[r2SCAN on r2SCAN+rVV10 geometries] Al2O3(0001) (α phase, clean surface), surface Al atom (bonded to 3 O, and to Cl of the adsorbate; 0.6 Å above the adsorbate-free surface's top heavy atom) beside reacted HCl (split into Cl (on Al) and H (on O)), surface coverage 0.73 nm⁻² (remark: other products may be lower): Bader atomic charge q(Al) in the electronic ground state = 2.47 e, Bader atomic charge q(Al) in the core-hole final state, hole charge counted = 2.88 e